Simulation summary

Task: estimate the PBEsol on r2SCAN+rVV10 geometries result for Be-doped anatase TiO2 (1 Be substituting for Ti and 1 interstitial Be per 16 formula units) (most stable configuration found, fully relaxed cell, P1 symmetry, ideal anatase axes with a ≤ b) (remark: not checked against measurements).
Answer: average Born effective charge of Ti along the a axis 5.89 e, ⟨Z*_bb⟩ of Ti 6.31 e, average c-axis Born charge of titanium 5.48 e, average Born effective charge of Be along the a axis 2.10 e, ⟨Z*_bb⟩ of Be 2.32 e and average c-axis Born charge of beryllium 2.07 e

Task: estimate the PBEsol on r2SCAN+rVV10 geometries result for Ca-doped SrTiO3 perovskite (4 Ca replacing Sr per 8 f.u.) (one quasi-random cell, (001) film clamped to the lattice of LaNiO3, space group Pm, pseudocubic axes a ≤ b) (remark: not checked against measurements; for one orientation of the dopants).
Answer: average Born effective charge of Ti along the a axis 7.00 e, ⟨Z*_bb⟩ of Ti 7.04 e, average c-axis Born charge of titanium 5.99 e, average Born effective charge of O along the a axis -3.17 e, ⟨Z*_bb⟩ of O -3.19 e and average c-axis Born charge of oxygen -2.84 e

Q: What does PBEsol on r2SCAN+rVV10 geometries give for TiO2 anatase (film orientation: (112), biaxial strain: +0.5%, space group: C2/c, axes: ideal anatase cell with a ≤ b) (remark: not checked against measurements)?
A: The average Born effective charge of Ti along the a axis is 6.55 e, the ⟨Z*_bb⟩ of Ti is 6.55 e, the average c-axis Born charge of titanium is 5.74 e, the average Born effective charge of O along the a axis is -3.28 e, the ⟨Z*_bb⟩ of O is -3.28 e and the average c-axis Born charge of oxygen is -2.87 e.

Task: estimate the PBEsol on r2SCAN+rVV10 geometries result for a rutile cell of 16 TiO2 formula units in which hafnium replaces 1 of the titanium atoms (stress-free, space group Fmmm, the ideal rutile cell's axes a ≤ b) (remark: not checked against measurements).
Answer: average Born effective charge of Ti along the a axis 6.24 e, ⟨Z*_bb⟩ of Ti 6.24 e, average c-axis Born charge of titanium 7.57 e, average Born effective charge of Hf along the a axis 5.98 e, ⟨Z*_bb⟩ of Hf 5.98 e and average c-axis Born charge of hafnium 7.10 e

Task: estimate the PBEsol on r2SCAN+rVV10 geometries result for a (110) superlattice of rutile TiO2 and SiO2 (1 and 1 cation planes in turn, stress-free, space group Pmm2, the ideal rutile cell's axes a ≤ b) (remark: not checked against measurements).
Answer: average Born effective charge of Ti along the a axis 5.26 e, ⟨Z*_bb⟩ of Ti 5.26 e, average c-axis Born charge of titanium 7.21 e, average Born effective charge of Si along the a axis 4.50 e, ⟨Z*_bb⟩ of Si 4.50 e and average c-axis Born charge of silicon 4.20 e

Task: estimate the PBEsol on r2SCAN+rVV10 geometries result for rutile TiO2 with 2 Nd for Ti and 1 O vacancy in 12 formula units (lowest arrangement found, stress-free, space group P1, the ideal rutile cell's axes a ≤ b) (remark: not checked against measurements; the rutile cell is partly reconstructed; the rutile cell can't hold a distortion that may lower it).
Answer: average Born effective charge of Ti along the a axis 5.41 e, ⟨Z*_bb⟩ of Ti 5.79 e, average c-axis Born charge of titanium 5.68 e, average Born effective charge of Nd along the a axis 4.36 e, ⟨Z*_bb⟩ of Nd 4.00 e and average c-axis Born charge of neodymium 4.89 e

Q: What does PBEsol on r2SCAN+rVV10 geometries give for perovskite SrTiO3 with 4 Ba for Sr in 8 formula units (one quasi-random cell, (001) film at -3% biaxial strain, space group P42mc, pseudocubic axes a ≤ b) (remark: not checked against measurements; for one orientation of the dopants)?
A: The average Born effective charge of Ti along the a axis is 6.96 e, the ⟨Z*_bb⟩ of Ti is 6.96 e, the average c-axis Born charge of titanium is 4.91 e, the average Born effective charge of O along the a axis is -3.20 e, the ⟨Z*_bb⟩ of O is -3.20 e and the average c-axis Born charge of oxygen is -2.57 e.

Q: What does PBEsol on r2SCAN+rVV10 geometries give for a rutile TiO2 supercell (8 formula units) with 2 Al substituting for Ti and 2 Cl for O (lowest in energy of the arrangements tried, relaxed to σ_ij = 0, Cm space group, indexed on the ideal rutile cell with a ≤ b) (remark: not checked against measurements)?
A: The average Born effective charge of Ti along the a axis is 4.82 e, the ⟨Z*_bb⟩ of Ti is 4.82 e, the average c-axis Born charge of titanium is 6.46 e, the average Born effective charge of Al along the a axis is 3.72 e, the ⟨Z*_bb⟩ of Al is 3.72 e and the average c-axis Born charge of aluminum is 3.55 e.

Q: What does PBEsol on r2SCAN+rVV10 geometries give for Ba-doped SrTiO3 perovskite (1 Ba replacing Sr per 8 f.u.) (stress-free R3m crystal, a ≤ b ≤ c along the pseudocubic cell edges) (remark: not checked against measurements)?
A: The average Born effective charge of Ti along the a axis is 7.08 e, the ⟨Z*_bb⟩ of Ti is 7.08 e, the average c-axis Born charge of titanium is 7.08 e, the average Born effective charge of O along the a axis is -3.22 e, the ⟨Z*_bb⟩ of O is -3.22 e and the average c-axis Born charge of oxygen is -3.22 e.

Task: estimate the PBEsol on r2SCAN+rVV10 geometries result for Pb-doped, O-deficient anatase TiO2 (1 Pb_Ti + 1 V_O in 12 f.u.) (most stable configuration found, fully relaxed cell, P1 symmetry, ideal anatase axes with a ≤ b) (remark: not checked against measurements; the anatase cell is partly reconstructed).
Answer: average Born effective charge of Ti along the a axis 5.92 e, ⟨Z*_bb⟩ of Ti 6.32 e, average c-axis Born charge of titanium 5.40 e, average Born effective charge of Pb along the a axis 2.66 e, ⟨Z*_bb⟩ of Pb 3.26 e and average c-axis Born charge of lead 3.62 e

Task: estimate the PBEsol on r2SCAN+rVV10 geometries result for TiO2:In,H (rutile, 2 In_Ti + 2 H_i in 8 f.u.) (lowest arrangement found, stress-free, space group Ima2, the ideal rutile cell's axes a ≤ b) (remark: not checked against measurements).
Answer: average Born effective charge of Ti along the a axis 5.65 e, ⟨Z*_bb⟩ of Ti 5.65 e, average c-axis Born charge of titanium 6.37 e, average Born effective charge of In along the a axis 3.75 e, ⟨Z*_bb⟩ of In 3.75 e and average c-axis Born charge of indium 3.83 e

Q: What does PBEsol on r2SCAN+rVV10 geometries give for a rutile cell of 8 TiO2 formula units in which germanium replaces 1 of the titanium atoms (coherent (110) epitaxy on SnO2, film space group P1, axes as in ideal rutile, chosen so that a ≤ b) (remark: not checked against measurements; for one orientation of the dopants)?
A: The average Born effective charge of Ti along the a axis is 5.52 e, the ⟨Z*_bb⟩ of Ti is 5.55 e, the average c-axis Born charge of titanium is 6.11 e, the average Born effective charge of Ge along the a axis is 4.94 e, the ⟨Z*_bb⟩ of Ge is 4.92 e and the average c-axis Born charge of germanium is 5.39 e.

Q: What does PBEsol on r2SCAN+rVV10 geometries give for anatase TiO2 with 2 Dy for Ti and 1 O vacancy in 12 formula units (lowest arrangement found, stress-free, space group P1, the ideal anatase cell's axes a ≤ b) (remark: not checked against measurements; the anatase cell is partly reconstructed)?
A: The average Born effective charge of Ti along the a axis is 5.61 e, the ⟨Z*_bb⟩ of Ti is 5.23 e, the average c-axis Born charge of titanium is 5.58 e, the average Born effective charge of Dy along the a axis is 4.14 e, the ⟨Z*_bb⟩ of Dy is 3.95 e and the average c-axis Born charge of dysprosium is 4.18 e.

Task: estimate the PBEsol on r2SCAN+rVV10 geometries result for rutile TiO2 with 1 Mg for Ti and 2 interstitial H in 16 formula units (lowest arrangement found, stress-free, space group P-1, the ideal rutile cell's axes a ≤ b) (remark: not checked against measurements; the rutile cell can't hold a distortion that may lower it).
Answer: average Born effective charge of Ti along the a axis 5.77 e, ⟨Z*_bb⟩ of Ti 5.94 e, average c-axis Born charge of titanium 7.26 e, average Born effective charge of Mg along the a axis 2.49 e, ⟨Z*_bb⟩ of Mg 2.41 e and average c-axis Born charge of magnesium 2.51 e

Task: estimate the PBEsol on r2SCAN+rVV10 geometries result for rutile-phase TiO2 containing 4 Al in place of Ti and 2 vacant O sites per 8 formula units (lowest-energy configuration found, relaxed to zero stress, space group P1, parent rutile axes with a ≤ b) (remark: not checked against measurements; the rutile cell is probably only metastable).
Answer: average Born effective charge of Ti along the a axis 5.15 e, ⟨Z*_bb⟩ of Ti 5.18 e, average c-axis Born charge of titanium 5.70 e, average Born effective charge of Al along the a axis 3.04 e, ⟨Z*_bb⟩ of Al 3.09 e and average c-axis Born charge of aluminum 3.34 e

Task: estimate the PBEsol on r2SCAN+rVV10 geometries result for Sc-substituted rutile TiO2 (8-f.u. supercell, 2 Sc_Ti, 1 oxygen vacancy) ((110) film held at 0% biaxial epitaxial strain, most favorable configuration found, Imm2 (No. 44), ideal rutile coordinate system with a ≤ b) (remark: not checked against measurements; for one orientation of the dopants).
Answer: average Born effective charge of Ti along the a axis 5.36 e, ⟨Z*_bb⟩ of Ti 5.36 e, average c-axis Born charge of titanium 6.15 e, average Born effective charge of Sc along the a axis 4.18 e, ⟨Z*_bb⟩ of Sc 4.18 e and average c-axis Born charge of scandium 4.96 e